compound, space group, theory, average Drude plasma frequency [eV]
intermetallic YAl, Cmcm, "r2SCAN, from the Fermi surface", 3.87